Calculated properties

r2SCAN-D4//ωB97X-D3(BJ) predicts that the gas-phase abstraction Ti(N(CH3)2)2Cl2 + SiCl3 → Ti(N(CH3)2)2Cl + SiCl4 (remark: the same calculation in ωB97M-V missed its lab check on activation energies; the saddle lies below the separated products) has a ΔH‡ (298 K, doublet path, vs. separated reactants) of 6.7 kJ mol⁻¹.
DD-PBE0 on r2SCAN geometries predicts that Ru_i in amorphous TeO2 (Fermi level at mid-gap) (remark: not checked against measurements; a learned potential made the glass) has an equilibrium charge state of 1 e.
HSE06 predicts that an Al-on-Si substitution neighboring an interstitial H atom (Al_Si–H_i) in zircon (ZrSiO4) (charge +1, spin 1/2, about C1 symmetry, nucleus: Si with 4 O at 1.62 to 1.63 Å, 3.44 Å from the atom with the most spin) (remark: the isotropic part lacks core polarization) has a Si-29 contact hyperfine constant of 2.30 MHz and an anisotropic ²⁹Si hyperfine constant b (A∥ = a + 2b) of -0.36 MHz.
HSE06//r2SCAN+rVV10 gives a single Mg adatom on diamond(111), with one H on each top C atom (remark: the same calculation in r2SCAN+rVV10 missed its lab check on barriers; a barrier under about 0.01 eV isn't resolved) a lowest hopping diffusion barrier of 0.003 eV.
r²SCAN predicts that an H atom (neighbours Zn at 1.65 Å (which has 3 O), Zn at 1.68 Å (3 O); nearest O at 2.76 and 2.85 Å) at an O vacancy holding one H (charge +1; as H on metal; the missing O was bonded to 1 In, 1 Ga and 2 Zn; nearest metals Zn at 1.9 Å, Zn at 2.0 Å, Ga at 2.4 Å, In at 2.4 Å and Zn at 2.9 Å) in amorphous In-Ga-Zn oxide (In:Ga:Zn = 1:3:6) (remark: such values missed their lab check, which had only other elements; a learned potential made the glass) has a C_Q(²H) of 0.086 MHz and an asymmetry parameter η of the electric field gradient tensor of 0.08.
HSE06 ΔSCF on r2SCAN+rVV10 geometries predicts that a Si atom (bonded to 3 H and N) of intact adsorbed SiH3(NiPr2) on bare Ge(100), with buckled dimers (p(2×2)) (coverage 0.78 per nm²) (remark: not checked against measurements) has a shift in Si 2p3/2 binding energy from that of Si bonded to 3 H and N in SiH3(NiPr2) vapor of -0.35 eV.
r2SCAN+rVV10//rev-vdW-DF2 predicts that the WSi2(112) surface reaction SiF4* → SiF3* + F* (tetragonal structure, Si-terminated slab, 9.6 at./nm² of preadsorbed F) (1.24 nm² cell) (remark: the same calculation in rev-vdW-DF2 missed its lab check on clean surfaces' barriers; the surface itself rearranges; may include a further rebuilding of the surface) has an activation energy (E_a) relative to the adsorbed reactant state of 2.33 eV, a transition-state energy referenced to the vapour-phase reactant of 1.95 eV and a change in transition-state energy from the clean surface, with both energies relative to the gas of 1.26 eV.
r²SCAN predicts that an In atom (bonded to 5 O; 3.63 Å from the defect) at an O vacancy holding two H (charge 0; as two H on metals; the missing O was bonded to 1 In and 2 Zn; nearest metals Zn at 1.9 Å, In at 2.1 Å, Zn at 2.1 Å, Zn at 2.8 Å and Zn at 3.0 Å) in amorphous In-Ga-Zn oxide (In:Ga:Zn = 5:1:6) (remark: not checked against measurements; a learned potential made the glass; includes a lasting rearrangement of the glass; with the core hole its sign may differ) has an In 1s binding energy shift in the initial-state approximation, relative to the In mean in the pristine film of 0.62 eV and an initial-state In 1s core-level binding energy shift relative to the same atom in the defect-free structure of 0.00 eV.
GGA-PBEsol gives V at the Cu(111)/TaN(0001) coincidence interface with N-terminated WC-type TaN (one solute atom per 0.66 nm², matched at 4:3 surface cells, rotated by 30°, TaN strained by -0.6% and -0.6%) (remark: the same calculation in r2SCAN missed its lab check; an idealized interface, with no sites tried inside the TaN; the two sides sheared, so it depends on the coverage; the fracture surfaces are metastable) a free-surface minus interface segregation energy per solute atom (Rice-Wang, negative = embrittling), with the solute on the Cu fracture surface of 2.88 eV.
LAK on r2SCAN geometries predicts that a Zn atom (bonded to 4 O at 2.00 to 2.08 Å) in In-Ga-Zn oxide (amorphous, 3:1:1 metal atomic ratio) (defect-free, quenched sample 7) (remark: such values missed their lab check; a learned potential made the glass) has a ⁶⁷Zn quadrupolar coupling constant C_Q of 20.0 MHz.
optB88-vdW//rev-vdW-DF2 predicts that NO adsorbed on Mo(110) precovered with 2.3 (Cp) per nm² (1.75 nm² cell) (remark: the same calculation in rev-vdW-DF2 missed its lab check on clean surfaces) has a chemisorption or physisorption energy (negative if bound) of -3.95 eV.
r2SCAN on r2SCAN+rVV10 geometries predicts that an O atom (in C2H5O; bonded to C, and to Zr of the surface; accepting an H bond from O) of reacted EtOH (split into C2H5O (on Zr) and H (on O)) on clean m-ZrO2(001) (coverage 0.93 per nm²) (remark: the surface is metastable, as it has a lower form; other products may be lower) has a ground-state partial charge on O from Bader analysis of -1.25 e, a Bader charge of O with the core hole (hole charge included) of -0.73 e and a Bader electrons gained by the adsorbate upon core-hole creation (overestimates the charge transfer) of 0.29.
GGA-PBEsol gives the band of the Ga-O stretch of O bonded to Ga, In and Sn (mixed with the Sn-O stretch of O bonded to Ga, In and Sn; one mode per cell) at the reacting site before the step O-SnMe3* + H2O → O-SnMe2(OH)* + CH4 (earlier: SnMe4 binds at O-H and loses Me as CH4) on amorphous InGaZnO4 with a surface OH density of 6.9 nm⁻² (1.2 nm² cell) (remark: such values missed their lab check in r2SCAN+rVV10; one small patch, and a learned potential made the glass) an ω_harm of 649 cm⁻¹.
RPBE on rescaled r2SCAN geometries gives Cl trapped at a vacancy of N in dititanium nitride in P42/mnm (Cl next to 6 Ti) (remark: not checked against measurements; the lowest interstitial has a host atom off its site, which may take a high barrier to reach; in the undisturbed crystal it would dissolve less, bind to vacancies more strongly and perhaps move faster) an interstitial Cl–vacancy binding energy without zero-point correction (positive = attractive) of 1.86 eV and a vacancy trap binding energy for the chlorine interstitial (attraction positive, r2SCAN ZPVE included) of 1.86 eV.
ωB97M-V/SMD//B3LYP-D4 gives the scission by aqueous HF2⁻ of the Ge–N bond in a GeF3-NHGe(OH)3 cluster modeling the oxidized surface of germanium nitride (3 further explicit waters, etchant at 1 mol/L, associative path) (remark: this method missed its lab check) an electronic energy of the pre-reaction complex with respect to the separated reactants of -63.1 kJ mol⁻¹, an electronic energy change from the separated reactants to the first transition state (forming the Ge-O bond) of -60.8 kJ mol⁻¹, an electronic energy of formation of the first intermediate (adduct) from the isolated reactants of -104.3 kJ mol⁻¹, an electronic energy of TS2 (3 H transfers) relative to the separated reactants of -99.4 kJ mol⁻¹, a relative electronic energy of the second intermediate (adduct, separated reactants set to zero) of -107.7 kJ mol⁻¹ and an electronic energy change from the separate reactants to transition state 3 (2 hydrogen transfers) of -95.4 kJ mol⁻¹.
transition-state theory on RPBE//r2SCAN+rVV10 predicts that the reaction O-H* + AlMe3 → O-AlMe2* + CH4 (first ligand exchange) on dried amorphous SiO2, with strained, exposed Si and 1.4 free OH per nm² (1.45 nm² cell) (remark: r2SCAN+rVV10 missed its lab check on barriers; one patch of a glass that a learned potential made) has a log10 of the reaction rate per free site in s⁻¹ from the gas at 1 Torr and 300 °C of -2.3 and a log10 of the reaction rate per free site in s⁻¹ from the gas at 1 Torr and 400 °C of -1.9.
LDA predicts that wurtzite GaN with Be on 25% of the cation sites and Zr on 25% of the cation sites (stress-free, one quasi-random Ga24Be12Zr12N48 cell, lowest unconstrained path found for polarization reversal in 48 formula units) (remark: not checked against measurements) has a ferroelectric switching barrier of 64.8 meV per formula unit.
HSE06 predicts that a B-on-Te substitution (B_Te) in rhombohedral bismuth(III) telluride in R-3m (on the 6c site with 3 Bi + 2 Te neighbours at a mean 3.36 Å) has a distance between B and its nearest neighbor Te in the +5 charge state of 2.16 Å and a displacement of B from the lattice site in charge state +5 of 4.19 Å.
B2GP-PLYP-D3(BJ)//ωB97X-D3(BJ) gives the gas-phase dissociative electron attachment e⁻ + ZrH(iPr)3 → Zr(iPr)3⁻ (rearranged) + H (remark: not checked against measurements) a 0 K thermochemical limit for the reaction of 2.75 eV.
r2SCAN+rVV10 gives the band of the rock of NH2 bonded to Si (the lower in wavenumber of 2 such; 2 modes per cell) at the reacting site after the step N-H* + HfCl4 → N-HfCl3* + HCl on (10-10)-oriented β-Si3N4 with 4.5 NH2 and 4.5 NH surface species per nm² (1.3 nm² cell) (remark: not checked against measurements; the product may have lower forms; less sure, as it couples to atoms that were held) an infrared intensity per cell for polarization perpendicular to the surface of 8.5 km/mol.
HISS + one-dimensional multiphonon theory with HSE06 coupling gives a Si-on-C antisite defect neighboring the C vacancy (Si_C–V_C) in 4H-silicon carbide (on the hexagonal site of C and the quasi-cubic site of C, net spin 0 μB at charge 0 and 1 μB at charge -1) (remark: such values missed their lab check badly, and real capture can be far faster) an electron capture cross section by direct multiphonon emission at 300 K for the defect in charge state 0 of 5e-16 cm².
r²SCAN predicts that Mo replacing Ni at the Σ9 (221) symmetric tilt boundary about [1-10] in CsCl-type NiAl (one solute atom per 0.74 nm²) (remark: not checked against measurements; the cut leaves faces that lie above the crystal's plain ones) has an effect of solute on work of separation, per solute atom, Rice-Wang (positive = cohesion-enhancing, negative = embrittling), ground-state solute site on either fracture surface of 0.34 eV, a Δ(2γ_int), solute at its most stable site on either fracture surface of 0.07 J/m^2 and a surface segregation energy from a substitutional site in bulk NiAl, solute at its most stable site on either fracture surface (negative if bound) of -0.17 eV.
HSE06 on r2SCAN geometries predicts that a Zn atom (bonded to 4 O; 3.52 Å from the defect) at an O vacancy holding two H (charge +2; as one H on metal and a hydroxyl; the missing O was bonded to 4 Zn; nearest metals Zn at 1.9 Å, Zn at 2.0 Å, Zn at 2.2 Å, Zn at 2.4 Å and Zn at 2.7 Å) in indium zinc oxide (amorphous, 1 In per 5 Zn) (remark: such values missed their lab check; a learned potential made the glass) has a ⁶⁷Zn quadrupolar coupling constant C_Q of 18.0 MHz.
GGA-PBEsol predicts that monoclinic (P21/c) Hf0.5Zr0.5O2 with Se on 6.25% of the anion sites (stress-free, one quasi-random Hf16Zr16O60Se4 cell) (remark: not checked against measurements) has a shortest axis of the pseudocubic unit cell of 5.205 Å, an intermediate pseudocubic lattice constant of 5.247 Å and a largest pseudocubic lattice parameter of 5.281 Å.
RPBE//rev-vdW-DF2 predicts that CH3CC adsorbed on Al-terminated D023-ZrAl3(110) (remark: the same calculation in rev-vdW-DF2 missed its lab check) has a formation energy (reference species: CH4(g), H2(g)) of 4.47 eV.
r²SCAN predicts that Mg on Hf's site next to interstitial H in HfZrO4 in Pc (net spin 1 μB at charge 0 and 0 μB at charge -1, in a metastable form at charge -1) (remark: one charge is never the lowest (negative U); such values missed their lab check) has an effective vibrational quantum ħΩ at charge 0 along the generalized coordinate Q between charge states 0 and -1 of 30 meV, a relaxation energy in charge state -1, from the equilibrium geometry of charge state 0 of 1.18 eV, a Huang–Rhys factor S for relaxation in charge state -1 from the geometry of charge state 0 of 26, an effective vibrational quantum ħΩ at charge -1 along the generalized coordinate Q between charge states 0 and -1 of 39 meV and an emission linewidth at 0 K for electron capture by the 0 charge state of 0.58 eV.
r2SCAN-D4//rev-vdW-DF2 gives solid Os(C20H28) (C20H28 has SMILES CC(C)(C)C([c-]1cccc1)C([c-]1cccc1)C(C)(C)C) (molecular crystal, space group Pbca, 8 formula units per primitive cell, hypothetical packing copied from the Ru analogue) (remark: the same calculation in rev-vdW-DF2 missed its lab check on differences between like compounds) an E_sub (no ZPE or thermal corrections) of 116.1 kJ mol⁻¹, an enthalpy of sublimation at 298 K, estimated as the static sublimation energy minus 2RT of 111.1 kJ mol⁻¹ and a D4 vdW part of the vibrationless sublimation energy of 77.5 kJ mol⁻¹.
PBEsol on r2SCAN geometries predicts that vacancy-mediated Ge diffusion in Mo3Al in Pm-3n (starting from Ge on Mo's site and a vacancy of Mo, whose lowest pair has Ge moved to Al's site, rich limits set by the pure elements or spontaneous vacancies, ignoring other compounds) (remark: the same calculation in r2SCAN missed its lab check; an upper bound; diffusion in real samples may be far faster) has an activation energy for diffusion including vacancy formation in the molybdenum-rich limit of 5.10 eV and an activation energy for diffusion including vacancy formation in the aluminum-rich limit of 4.78 eV.
PBEsol on HSE06 geometries predicts that Zr on Hf's site next to interstitial O in monoclinic HfO2 in P21/c (charge -1, spin 1/2, about C1 symmetry, nucleus: O with 3 Hf at 2.05 to 2.10 Å, 4.44 Å from the atom with the most spin) (remark: this charge is never the stable one) has a ¹⁷O hyperfine coupling (A_xx + A_yy + A_zz)/3 of -4.81 MHz, a ¹⁷O anisotropic HFCC A_aniso (A∥ = A_iso + 2A_aniso) of -4.38 MHz, a ¹⁷O quadrupolar coupling constant C_Q of -0.60 MHz and a net unpaired spin inside the atomic Voronoi polyhedron of 0.027 electrons.
GGA-PBEsol predicts that the band of the Zn-O stretch of O bonded to Mo and Zn (mixed with the Zn-O stretch of O bonded to Mo and three Zn; one mode per cell) at the reacting site after the step MoO2Cl2 → MoO2Cl* + Cl* on clean wurtzite ZnO(10-10) (1.3 nm² cell) (remark: not checked against measurements; the product may have lower forms; rough, from few k-points) has a per-cell infrared absorption intensity summed over x and y in the surface plane of 52 km/mol.
PBEsol on HSE06 geometries predicts that a Sn-on-Ga substitution neighboring the Ga vacancy (Sn_Ga–V_Ga) in zinc-blende gallium(III) arsenide (charge -1, spin 1/2, about C1 symmetry, nucleus: Sn with 4 As at 2.58 to 2.61 Å, part of the defect, 4.6 Å from the atom with the most spin) (remark: probably depends on the cell's size; sensitive to the k-mesh; rough, as it's sensitive to the k-mesh; the isotropic part lacks core polarization) has an isotropic ¹¹⁹Sn hyperfine coupling constant A_iso of 0.67 MHz and an anisotropic part (A∥ − a)/2 of the ¹¹⁹Sn hyperfine interaction of -1.53 MHz.
r2SCAN ΔSCF predicts that an O atom (neighbours Zn at 1.95 Å (which has 4 O), Zn at 1.95 Å (4 O), In at 2.08 Å (6 O), In at 2.53 Å (5 O); 2.95 Å from the defect) at an O vacancy holding one H (charge -1; as H on metal; the missing O was bonded to 1 In and 2 Zn; nearest metals Zn at 1.7 Å, Zn at 1.9 Å, In at 2.1 Å, Zn at 3.3 Å and Zn at 3.5 Å) in indium zinc oxide (amorphous, 1 In per 1 Zn) (remark: not checked against measurements; a learned potential made the glass; it may ionize in a larger cell; metals trap two of the electrons, and in HSE06 such forms are almost never as stable as charge +1; without the cell's charged background, about 0.2 eV higher per unit of positive charge) has a XPS chemical shift ΔE_b of the O 1s level relative to its mean in the defect-free film of 0.01 eV.